{"formula": "aqueous [Ge(C2H3NO2)(OH)3]⁻", "case": "trigonal bipyramidal, singlet, ligand bound by 1 O on N and 1 carbonyl O; ligand, in any protonation state: acetohydroxamate", "xc": "ωB97M-V/SMD//B3LYP-D4 with no outer waters", "Wiberg bond order from Ge to the ligand's O on N": 0.65, "Wiberg bond order from Ge to the ligand's carbonyl O": 0.47, "lowest Wiberg bond order from Ge to hydroxide": 0.64, "highest Wiberg bond order from Ge to hydroxide": 0.70}
{"formula": "amorphous ternary oxide containing gallium and zinc in a mole ratio of 5 to 1", "case": "hydroxyl's O at interstitial H (charge +1)", "xc": "LAK with a full core hole on r2SCAN geometries", "remark": "such values missed their lab check; a learned potential made the glass; some sites include a lasting rearrangement of the glass", "scatter (1σ) of the shift of the centroid of the O K-edge absorption (over 33 sites) [eV]": 0.29, "shift of the centroid of the O K-edge absorption (relative to the same atom without the defect, mean over the 24 sites where it's bonded to 2 Ga) [eV]": 1.09, "shift of the centroid of the O K-edge absorption (relative to the same atom without the defect, mean over the 3 sites where it's bonded to 2 Ga and 1 Zn) [eV]": 0.60, "shift of the centroid of the O K-edge absorption (relative to the same atom without the defect, mean over the 4 sites where it's bonded to 1 Ga and 1 Zn) [eV]": 0.84}
{"formula": "O-substituted BAs (F-43m, 1.56% O occupancy on the As site, 5.7×10²⁰ cm⁻³)", "case": "periodic dopants (q = 0, site sym. mm2), undoped r2SCAN cell, w/o SOC", "xc": "r²SCAN", "remark": "not checked against measurements", "calculated band gap of the undoped host [eV]": 1.368}
{"formula": "amorphous ternary oxide containing gallium and zinc in a mole ratio of 1 to 2", "case": "Ga atom (bonded to 4 O; 3.47 Å from the defect) at an O vacancy with one H 4.0 Å away (charge -1; as H on metal; the missing O was bonded to 1 Ga and 2 Zn; the metals nearest to the vacant site are Zn at 1.4 Å, Zn at 1.7 Å, Ga at 2.1 Å, Ga at 3.1 Å and Zn at 3.2 Å)", "xc": "r²SCAN", "remark": "not checked against measurements; a learned potential made the glass; metals trap two of the electrons, and in HSE06 such forms are almost never as stable as charge +1; without the cell's charged background, about 0.2 eV higher per unit of positive charge; with the core hole its sign may differ", "initial-state Ga 1s binding-energy shift (relative to its element's mean in the defect-free film) [eV]": 0.44, "initial-state Ga 1s binding-energy shift (relative to the same atom without the defect) [eV]": 0.04}
{"formula": "solution equilibrium [V(H₂O)₆]^3+ + C₂H₄O₇P₂^4- <=> [V(C₂H₅O₇P₂)(OH)(H₂O)₃]^- + 2 H₂O (water as solvent)", "case": "ligand, in any protonation state: 1-hydroxyethane-1,1-diphosphonate", "xc": "r2SCAN-D4/SMD//B3LYP-D4 with no outer waters", "remark": "the same calculation in ωB97M-V/SMD missed its lab check; the method's mean absolute error on like measurements is 10.1 log units", "log10 of the binding constant at 25 °C": 54.7}
{"formula": "HfZrO4", "sg": "Pc", "case": "W on Hf's site next to interstitial H, polar orthorhombic phase, Hf and Zr in alternate (001) planes, charge +1, spin 1, about C1 symmetry, nucleus: O with 1 W at 2.07 Å, 2 Zr at 2.15 to 2.28 Å and 1 Hf at 2.23 Å, 2.07 Å from the atom with the most spin", "xc": "r2SCAN on HSE06 geometries", "remark": "the sign means little, as η is near 1", "quadrupole coupling eQVzz/h of ¹⁷O [MHz]": 1.58}
{"formula": "(111) surface of CaF₂", "case": "reaction Ca(C2H5)2* → Ca vacancy + Ca(C2H5)2(g) at a top Ca atom (originally bonded to 7 F), cell area 1.52 nm²", "xc": "RPBE//r2SCAN+rVV10", "remark": "not checked against measurements", "desorption energy of the etch product [eV]": 3.34}
{"formula": "bare tungsten (110) substrate", "case": "band of the Mo-Cl stretch of Cl bonded to Mo (one mode per cell) at the reacting site after the step MoO2Cl2 → MoO2Cl* + Cl*, simulation cell of 1.1 nm²", "xc": "r2SCAN+rVV10", "remark": "not checked against measurements; the product may have lower forms", "infrared intensity (per cell, field normal to the surface) [km/mol]": 35}
{"formula": "hydroxyl-covered (0001) face of alpha-Al₂O₃ with 15.3 bridged OH groups/nm²", "case": "gain peak (mostly the O-H stretch of OH bonded to Hf) in the infrared difference spectrum (after less before, reacting groups only, field normal to the surface, 20 cm-1 line width) of the step O-H* + O-Hf(OH)3* → (O)2Hf(OH)2* + H2O (earlier: HfCl4 binds at O-H and loses Cl as HCl, then H2O replaces the grafted group's Cl with OH, releasing HCl (three times)), simulation cell of 1.4 nm²", "xc": "r2SCAN+rVV10", "remark": "such values missed their lab check in r2SCAN+rVV10; the product may have lower forms", "harmonic wavenumber [cm-1]": 3853}
{"formula": "the aqueous cleavage of the Si-Si bond of SiH3-SiH3 (a cluster model of silicon) by HF2⁻", "case": "1 further explicit water, etchant at 1 mol/L, associative path", "xc": "DLPNO-CCSD(T)/CBS//B3LYP-D4 plus ωB97M-V/SMD solvation", "remark": "this method missed its lab check; with so few waters the separated reactants lie too high, so the etchant seems too reactive", "Gibbs energy of the reactant complex relative to the separated reactants (25 °C) [kJ/mol]": 32.4, "Gibbs energy of the intermediate relative to the separated reactants (adduct, 25 °C) [kJ/mol]": 68.6, "Gibbs energy of the second transition state relative to the separated reactants (Si-Si breaks and 2 H transfers, 25 °C) [kJ/mol]": 106.2, "Gibbs energy of the product complex relative to the separated reactants (25 °C) [kJ/mol]": -78.5}
{"formula": "Co_Ni defect at the Σ9 (221)[1-10] symmetric tilt GB in CsCl-type NiAl", "case": "solute concentration per unit boundary area: 1.35 nm⁻²", "xc": "LDA", "remark": "a lower structure may exist; the solute's site lies off the boundary plane; the functionals differ on the solute's moment", "magnetic moment of the Co solute [μB]": 0.00}
{"formula": "(010) surface of YF₃", "case": "reaction Y* + 3 F* + 2 Si(CH3)3(OCH3)(g) → Y vacancy + YF(OCH3)2(g) + 2 SiF(CH3)3(g) at a top Y atom (originally bonded to 8 F), cell area 1.66 nm²", "xc": "r2SCAN+rVV10", "remark": "this method missed its lab check on which materials etch", "overall reaction energy per atom removed [eV]": 6.63}
{"formula": "bare GaN(10-10)", "case": "ordered monolayer of the phosphonic acid C12H27O3P (R-PO(OH)2 → RPO3H* + H*, R = dodecyl, H* on a surface anion), 4.06 molecules per nm², 2 per cell", "xc": "rev-vdW-DF2", "remark": "protons moved, so the layer isn't quite the equation's product", "number of gauche bonds in the tails [per cell]": 0, "mean number of bonds to the surface [per molecule]": 1.5, "mean bond length from the molecule's O to the surface's Ga [Å]": 1.86}
{"formula": "hydrogen-terminated Ge(001)-2×1 surface", "case": "reaction SnCl2(g) + H* → SnHCl2* (insertion in a surface bond) at a surface Ge atom, surface supercell of 2.56 nm²", "xc": "r2SCAN+rVV10", "zero-point correction to the activation barrier (from the adsorbed state) [eV]": -0.04, "zero-point correction to the transition-state energy (relative to the separated reactants) [eV]": -0.04, "zero-point correction to the adsorption energy before reaction [eV]": 0.01, "zero-point correction to the reaction energy (from the separated reactants to the product) [eV]": 0.01}
{"formula": "amorphous oxide with a metal composition of In:Ga:Zn = 1:4:1", "case": "O atom (bonded to 1 In and 2 Ga at 1.83 to 2.20 Å), quenched, defect-free, sample ID 6", "xc": "r2SCAN with semicore states", "remark": "such values missed their lab check; a learned potential made the glass", "quadrupole coupling C_Q of ¹⁷O [MHz]": 5.25}
{"formula": "dissociation of adsorbed MoOF₄ into adsorbed MoF₄ and O on H-precovered Mo(110) (10.7 H atoms per nm²)", "case": "A = 1.12 nm²", "xc": "RPBE//rev-vdW-DF2", "activation barrier from the adsorbed reactant [eV]": 0.31, "energy of the transition state relative to the gas-phase reactant [eV]": -1.02, "energy of the transition state less that on the clean surface, both relative to the gas [eV]": 0.89}